harmonic transition-state theory on optB88-vdW//rev-vdW-DF2 gives the SiBr3CH3* → SiBr2CH3* + Br* elementary reaction on Si-terminated ZrSi2 ((021) facet, axes c < a < b) (remark: the same calculation in rev-vdW-DF2 missed its lab check on barriers; the saddle is mainly another motion than the bond's breaking) a log10 of the forward rate coefficient in s⁻¹ at 200 °C of 10.0, a log10 of the forward rate coefficient in s⁻¹ at 300 °C of 10.3, a log10 of the forward rate coefficient in s⁻¹ at 400 °C of 10.6, a 300 °C reverse rate constant per site at unit coverages, log10(k/s⁻¹) of -4.0 and a log10 of the reactive uptake coefficient per gas-surface collision at T = 300 °C of -1.5. rev-vdW-DF2//r2SCAN+rVV10 predicts that NO adsorbed on a free monolayer of WS2 (coverage 0.72 per nm², intact) (remark: not checked against measurements) has an electronic adsorption energy ΔE_ads, exothermic negative of -0.13 eV. HSE06 predicts that O vacancy with added N near the amorphous HfO2/amorphous InGa3Zn2O8 interface (a-HfO2 side of interface 1, d = 1.0 Å) (remark: one site in one model; includes a wider rearrangement of the stack; a lower structure may be missing; the defect moves or rebonds away from this site; not checked against measurements) has an E_bind of N (isolated-atom reference, positive = stable against loss of the atom), same charge +2 with and without the atom of 1.72 eV, a binding energy with respect to atomic N (positive = exothermic binding) at EF = EV of amorphous InGa3Zn2O8 of 9.37 eV and a nitrogen binding energy (positive when bound, relative to the free atom) for a midgap Fermi level in amorphous InGa3Zn2O8 of 5.08 eV. RPBE//rev-vdW-DF2 predicts that surface decomposition of HCHO* to CH2* + O* on the Al termination of NiAl(100) (remark: not checked against measurements) has a reaction energy at infinite separation of the adsorbed species of -1.41 eV. r2SCAN+rVV10 predicts that the band of the symmetric C-H stretch of CH2 bonded to C and Zn (one mode per cell) at the reacting site after the step ZnEt2 → ZnEt* + Et* on clean Ru(0001) (cell area 1.0 nm²) (remark: not checked against measurements; the product may have lower forms) has an infrared band strength per cell for out-of-plane polarisation of 8.1 km/mol. PBEsol on HSE06 geometries gives a gallium–silicon defect pair (Ga_Al–Si_Al) in sapphire (aluminium oxide) (charge 0, spin 1/2, about C3 symmetry, nucleus: Al with 6 O at 1.83 to 2.00 Å, 3.77 Å from the atom with the most spin, mean of 3 alike) (remark: this charge is never the stable one; the sign means little, as η is near 1) an e²qQ/h of ²⁷Al of -3.10 MHz. HSE06 gives W_Ga with added H near the a-HfO2/a-InGaZnO4 interface (a-InGaZnO4 side of interface 1, d = 1.4 Å) (remark: one site in one model; shallow levels aren't counted; includes a wider rearrangement of the stack) a thermodynamically stable charge state for all Fermi levels in the gap of amorphous InGaZnO4 of 4 e. r2SCAN gives Ge (Fd-3m) with Zn on 1.56% of the Ge sites (6.8×10²⁰ cm⁻³) (periodic array of neutral dopants, at the undoped r2SCAN lattice) (remark: not checked against measurements) a theoretical energy gap change attributable purely to doping-induced lattice strain of 0.001 eV. ωB97M-V/C-PCM//B3LYP-D4 predicts that the cleavage of the Si–Cl bond in Si(SiH3)3–Cl (a cluster model of halogen-etched silicon) by HF in aqueous solution (3 extra explicit H2O, [etchant] = 1 M, associative pathway) (remark: this method missed its lab check; no saddle was found, so a constrained structure stands in for it) has a Gibbs free energy change ΔG on going from the separated reactants to the second TS (Si–Cl scission) at 25 °C of 21.9 kJ/mol. CCSD(T)//ωB97X-D3(BJ) predicts that gaseous SbCl2(OtBu) (name: (tert-butoxo)dichloroantimony) (remark: not checked against measurements; the ion is at best metastable) has an adiabatic IE of 9.54 eV. HSE06 on r2SCAN+rVV10 geometries predicts that a free-standing (100) film of 6 cation layers cut from polar orthorhombic (Pca21) ZrO2 (polar axis c, with 1 HF taken up on each face per 26 Å² cell) (remark: not checked against measurements; the bare film is only metastable; sensitive to the arrangement of H) has a Δ(E_vac − E_VBM) relative to the bare film (bulk VBM, mean of the two faces) of 0.24 eV. B3LYP-D4/C-PCM with no outer waters predicts that aqueous [CuI2(H2O)]⁻ (distorted trigonal planar, singlet) has a r(O–H) for the most positive H of 0.971 Å, a zero point energy EZP of 64.1 kJ/mol and a co-ordination number of the copper centre of 3. r2SCAN predicts that Si on Hf's site near the interface of HfO2 on Si(001) (3.6 Å into the amorphous HfO2 from interface 1, the upper (001) face of Si against HfO2, at a site bonded to 8 O, Fermi level at the VBM of Si, against Si and hcp Hf) (remark: one site in one model; includes a wider rearrangement of the stack; not converged with the cell's size; not checked against measurements) has an E_f (q = 0) of 1.62 eV. r2SCAN gives an In atom (bonded to 4 O and 1 H; to 5 O without the defect; 2.01 Å from the defect) at an O vacancy with one H 3.4 Å away (charge -1; as H on metal; the missing O was bonded to 3 In and 1 Zn; the metals nearest to the vacant site are In at 1.7 Å, In at 2.0 Å, In at 2.4 Å, In at 2.5 Å and Zn at 3.7 Å) in amorphous oxide of In and Zn in the atomic ratio 5:1 (remark: not checked against measurements; a learned potential made the glass; the structure isn't a minimum in HSE06; it may ionize in a larger cell; metals trap two of the electrons, and in HSE06 such forms are almost never as stable as charge +1; without the cell's charged background, about 0.2 eV higher per unit of positive charge; with the core hole its sign may differ) an initial-state In 1s binding energy relative to the average for indium in the defect-free film of 0.60 eV and an In 1s binding energy shift without final-state effects, relative to the same atom in the absence of the defect of 0.40 eV. DLPNO-CCSD(T)/CBS//B3LYP-D4 plus ωB97M-V/SMD solvation predicts that the conversion of HF and Al(OH)2(NH2)(H2O) to NH3 and AlF(OH)2(H2O) in an aqueous medium (pure water as a continuum only, non-dissociated solutes at 1 mol/L) (remark: checked against only a few measurements; the continuum hydrates HF too weakly) has a ΔrG(25 °C) of -31.8 kJ/mol. r2SCAN+rVV10 predicts that Ge(110), with one H on each top Ge atom, after adsorbing 26.5 O per nm² (1.36 nm² cell) (remark: a rebuilt layer, which a real surface needn't reach) has a mean q_Bader(Ge) before modification, lifted surface Ge bonded to 4 added O atoms of 0.31 e and a final mean Bader charge on lifted surface Ge with 4 bonds to added O of 2.51 e. PBEsol ΔSCF on HSE06 geometries gives an O atom (bonded to 2 Si at 1.61 Å with an angle of 135°; 3.5 Å from the defect's centre; 2.2 Å into the amorphous SiO2 from the interface) at a Ge dangling bond (backed by two Ge and one Si) with added F (charge 0; 0.2 Å into the amorphous SiO2 from the interface) in a stack of SiO2/relaxed Si0.25Ge0.75(001) (remark: atoms' shifts narrowly missed their lab check; one small model of the interface; the alloy is an ordered stand-in) an O 1s BE shift (reference: mean peak position inside the amorphous SiO2, defect absent) of -0.57 eV, an initial-state part of ΔEB(O 1s) w.r.t. the mean EB of interior sites in amorphous SiO2 with the defect absent of -0.22 eV and a core-hole relaxation contribution to the O 1s chemical shift vs. the defect-free a-SiO2 interior average of -0.35 eV. r2SCAN gives the recoil ejection of Cu from the surface of O/Cu(111) at a coverage of 4.6 atoms/nm² (Cu launched straight out along the surface normal, 9×Cu-Cu + 1×Cu-O bonds, 1.10 Å under the highest atom, A = 0.66 nm², T = 0 K) a mean length of its Cu–Cu bonds with the surface prior to the kick of 2.53 Å, a bond length d_Cu–O to the substrate before the impulse of 1.86 Å, a pre-kick Bader charge of the kicked Cu of 0.27 e, an average QTAIM charge of the Cu atoms directly bonded to it before the impulse of 0.14 e and an average QTAIM charge of the O atoms directly bonded to it before the impulse of -0.94 e. RPBE on r2SCAN geometries gives an additional lithium atom in the amorphous Ni55W45 matrix (relaxation started from the biggest holes in the network, averaged over sites) (remark: the same calculation in r2SCAN missed its lab check; a learned potential made the glass; other atoms move most in some hops; some hops end in hardly any well; single hops understate the barrier to diffusion) an activation energy of the lowest-barrier elementary jump of 1.58 eV. transition-state theory with Eckart tunneling on PBE0-D3(BJ)//ωB97X-D3(BJ) predicts that the gas-phase ligand exchange Ta((CH3)3CN)(N(CH3)2)3 + BCl3 → Ta((CH3)3CN)(N(CH3)2)2Cl + BCl2N(CH3)2 (remark: not checked against measurements; in ωB97M-V at 300 °C it's limited by collisions, so only an upper bound; overstated, as the saddle lies below the reactants) has a log10 of the high-pressure-limit rate constant (cm³ molecule⁻¹ s⁻¹) at 100 °C of -9.6, a log10 of the high-pressure-limit rate constant (cm³ molecule⁻¹ s⁻¹) at 200 °C of -9.6, a log10 of the high-pressure-limit rate constant (cm³ molecule⁻¹ s⁻¹) at 300 °C of -9.5 and a log10 of the high-pressure-limit rate constant (cm³ molecule⁻¹ s⁻¹) at 400 °C of -9.5. r2SCAN predicts that an O atom (bonded to 2 In and 1 Ga; 3.36 Å from the defect) at an O vacancy holding two H (charge 0; as two H on metals; the missing O was bonded to 2 In and 1 Ga; nearest metals Ga at 1.9 Å, In at 2.0 Å, In at 2.1 Å, In at 3.4 Å and In at 3.8 Å) in amorphous oxide of In and Ga in the atomic ratio 2:1 (remark: not checked against measurements; a learned potential made the glass; the structure isn't a minimum in HSE06; includes a lasting rearrangement of the glass; with the core hole its sign may differ) has an initial-state O 1s binding energy relative to the average for oxygen in the defect-free film of -0.47 eV and an O 1s binding energy shift without final-state effects, relative to the same atom in the absence of the defect of -0.02 eV. HSE06-D3(BJ)//r2SCAN+rVV10 predicts that the reaction In(OiPr)3* → In vacancy + In(OiPr)3(g) at a top In atom (originally bonded to 3 O and 3 F) on fluorinated bixbyite In2O3(111) with 3.4 F/nm² (1.78 nm² surface cell) (remark: not checked against measurements; a state may be metastable) has an E_des of the etch product of 7.15 eV. LDA predicts that sphalerite-type Al0.67Sc0.33N with As on 8.33% of the anion positions (fully relaxed, single Al32Sc16N44As4 SQS) (remark: not checked against measurements) has a unit-cell dimension a of 4.584 Å. rev-vdW-DF2 predicts that a heterostructure of monolayer ZrS2 on polar monolayer CuInP2Se6 (√3×√3 ZrS2 on the Cu-free side of the 1×1 polar layer, rotated 30°, polar layer strained to match and polarized away from the interface) (remark: not checked against measurements) has a change in electrostatic potential from the vacuum below to the vacuum above of -0.469 V.